First-principles data

Task: estimate the HSE06 on r2SCAN geometries result for a Ga atom (bonded to 4 O at 1.82 to 1.87 Å) in amorphous In-Ga oxide (In:Ga = 1:2) (defect-free, quenched sample 7) (remark: such values missed their lab check; a learned potential made the glass).
Answer: ⁷¹Ga quadrupole coupling constant (C_Q) 18.0 MHz

Task: estimate the DFT-r2SCAN result for an O atom (bonded to 2 In and 2 Zn; 2.59 Å from the defect) at an O vacancy holding one H (charge +1; as H on metal; the missing O was bonded to 2 In and 2 Zn; nearest metals Zn at 1.9 Å, In at 2.1 Å, In at 2.2 Å, Zn at 2.7 Å and Zn at 3.4 Å) in indium zinc oxide (amorphous, 1 In per 2 Zn) (remark: not checked against measurements; a learned potential made the glass; includes a lasting rearrangement of the glass; without the cell's charged background, about 0.2 eV higher per unit of positive charge; with the core hole its sign may differ).
Answer: initial-state oxygen 1s core-electron binding energy minus its mean value in the film without defects -0.18 eV and initial-state chemical shift of the O 1s XPS binding energy from the same atom's defect-free value -0.22 eV

Task: estimate the G0W0@ωB97X-D3(BJ)//ωB97X-D3(BJ) result for gaseous Si(OMe)2(OiPr) (name: isopropoxodimethoxosilicon) (remark: not checked against measurements).
Answer: negative of the energy of occupied level 19 relative to vacuum, counted from the highest, degenerate levels grouped 17.9 eV, negative of the energy of occupied level 20 relative to vacuum, counted from the highest, degenerate levels grouped 19.7 eV, negative of the energy of occupied level 21 relative to vacuum, counted from the highest, degenerate levels grouped 22.5 eV, negative of the energy of occupied level 22 relative to vacuum, counted from the highest, degenerate levels grouped 22.6 eV, negative of the energy of occupied level 23 relative to vacuum, counted from the highest, degenerate levels grouped 24.7 eV and negative of the energy of occupied level 24 relative to vacuum, counted from the highest, degenerate levels grouped 30.8 eV

Task: estimate the DFT-r2SCAN result for the oxygen vacancy (V_O) close to the interface of gallium-terminated GaSb(001) with Al2O3 (0.2 Å into the amorphous Al2O3 from interface 1, the upper cation-terminated (001) face of GaSb against Al2O3, total charge +1, reaction: H in the O vacancy → the vacancy + H on a nearby anion) (remark: one path at one site in one model; not checked against measurements).
Answer: forward reaction barrier 1.85 eV

Q: What does r2SCAN+rVV10 give for a Ti atom (in C4H12O4Ti; bonded to 4 O, and to O of the surface) of reacted Ti(OMe)4 (turned into C4H13O5Ti (with OH from the slab, on Si)) on Si(100)-(2×1) with one OH and one H coadsorbed on each dimer in a non-alternating arrangement along the row (0.85 nm⁻² coverage) (remark: the surface is metastable, as it has a lower form; other products may be lower)?
A: The shortest Ti-O bond distance is 1.79 angstrom, the distance from Ti to its farthest bonded O neighbor is 2.16 angstrom, the titanium–oxygen bond distance to the surface is 1.93 angstrom and the vertical distance above the highest heavy atom of the adsorbate-free surface is 1.7 angstrom.

Q: What does r2SCAN+rVV10//rev-vdW-DF2 give for CCHCHCHC adsorbed on Al/Cu-terminated θ-CuAl2 (101) slab (remark: the same calculation in rev-vdW-DF2 missed its lab check)?
A: The reaction energy of formation from gaseous CH4 and gaseous H2 is 7.66 eV.

Q: What does transition-state theory on HSE06-D3(BJ)//r2SCAN+rVV10 with a ωB97M-V cluster correction give for the reaction CH3* + H* → CH4(g) (recombinative desorption) at neighbouring atoms of two dimers in one row (Ge-CH3 and Ge-H) on Ge(001)-(2×1) with all other surface sites capped by H (2.56 nm² supercell) (remark: r2SCAN+rVV10 missed its lab check on barriers)?
A: The lg(k/s⁻¹) at 300 °C is -12.0, the lg(k/s⁻¹) at 400 °C is -8.2 and the lg(k/s⁻¹) at 500 °C is -5.5.

Task: estimate the RPBE//r2SCAN+rVV10 result for the reaction NH2N(CH3)2(g) → NH2* + N(CH3)2* (dissociative adsorption; NH2 goes to the N rest atom and N(CH3)2 to the Al adatom) at an adatom and the nearest rest atom (bare Al and bare N) on clean AlN(000-1)-(2×2) surface with Al adatoms (1.00 nm² supercell) (remark: r2SCAN+rVV10 missed its lab check on barriers).
Answer: activation barrier relative to the adsorbed state 1.34 eV and TS energy vs. separated reactants -0.22 eV

Task: estimate the DFT-r2SCAN result for N_{i} in ordered Hf0.5Zr0.5O2 in Pc, monoclinic (spin state with total moment 0 μB for defect charge +5 and 1 μB for defect charge +4, metastable form of the defect at charge +5) (remark: one charge is never the lowest (negative U); an unsure charge correction; one charge would lose its carrier to a band; a lower structure may be missing; the host also self-traps holes; from an extrapolated curve; such barriers missed their lab check, and real ones can be far lower).
Answer: Marcus barrier for hole capture in charge state +4 0.58 eV

Q: What does RPBE//r2SCAN+rVV10 give for I adsorbed on clean Ru(10-10), coverage 13.1 nm⁻² (0.92 nm² supercell) (remark: a rebuilt layer, which a real surface needn't reach; its electronic state is in doubt; r2SCAN+rVV10 missed its lab check on level shifts; r2SCAN+rVV10's magnetism here may be an artefact)?
A: The Φ is 5.50 eV and the work-function difference, modified minus unmodified surface is 0.93 eV.

Q: What does HSE06 ΔSCF on r2SCAN geometries give for Mg on Ti's site next to interstitial H in rutile TiO2 in P42/mnm (charge -1, atom: O with 1 H at 0.98 Å, 1 Mg at 2.07 Å and 2 Ti at 2.09 Å, 1.0 Å from the defect) (remark: such values missed their lab check)?
A: The E_B(O 1s) − E_B(O 1s, perfect crystal) is 1.52 eV.

Q: What does ωB97X-D3(BJ) give for the transition state of the gas-phase ligand exchange TaH3Cp2 + SiH2Cl2 → TaH2Cp2Cl + SiH3Cl (singlet pathway)?
A: The bond-forming Si···H distance is 1.48 angstrom and the Mayer bond index for the forming Si-H bond is 0.75.